Calculations on trigonal MgPd3Cu2 in #164 with r2SCAN yield a volume of 13.9 Å^3/atom.
Calculations on Te2SeSO8 in Cm (+1% uniaxial strain along [010], other dimensions held) with HSE06 yield a calculated band gap of 4.01 eV.
With PBEsol, we obtain for monoclinic Ba2CuAuAs2 in #12 (+0.75% shear deformation between [010] and [100]) a ⟨dNN⟩ of 2.786 angstrom, a smallest first-neighbour distance of arsenic of 2.442 angstrom and a longest As bond length in the first coordination shell of 2.623 angstrom.
With r2SCAN, we obtain for cubic K3SbBr6 in #225 a calculated smallest valence-to-conduction band gap at the same k-point of 3.175 eV.
With PBEsol, we obtain for Co4GeSi in P4/mmm a DOS near EF (about ±0.2 eV) of 1.508 states/eV per atom, a near-EF spin polarization of -47.57 % and a maximum spin magnetic moment on a single atom of 0.324 μB.
With SevenNet-0 (machine-learned potential), we obtain for orthorhombic Pb2ZnTe3 in #71 (remark: without LO-TO splitting) a maximum zone-center phonon frequency (no LO-TO splitting) of 113 cm^-1.
With HISS, we obtain for tetragonal Sc4TiCd5 in #123 ((110) biaxial strain, ε∥ = +1%, ε⊥ = 0) a DOS near EF (about ±0.2 eV) of 0.472 states/eV per atom, a near-EF spin polarization of -6.01 % and a maximum spin magnetic moment on a single atom of 1.259 μB.
With MACE-MPA-0 (machine-learned potential), we obtain for Mo2Ir3Au3 in Pmmn a lowest optical-branch frequency at the BZ center (negative for an imaginary mode) of 62.68 cm^-1.
Calculations on rhombohedral Pd3In2Sn3 in #166 with MACE-MPA-0 (machine-learned potential) yield a bulk modulus K of 70 GPa.
Calculations on tetragonal CrFe2Ni9 in #123 with LDA yield a magnetization M of 0.95 μB per atom.
With SOGGA, we obtain for monoclinic Fe2Pt3Pd7 in #12 (at the lattice parameters of Fe2Pt3Ni7) a DOS near EF (about ±0.4 eV) of 0.929 states/eV per atom, a near-EF spin polarization of -18.91 % and a maximum spin magnetic moment on a single atom of 3.000 μB.
Calculations on monoclinic V3Te4 in #12 (+3% shear deformation between [100] and [010]) with PBEsol+DMFT yield a highest long-lived on-site d-electron moment in the paramagnetic (PM) phase of 2.342 μB and a maximum instantaneous local moment of a d shell of 2.765 μB.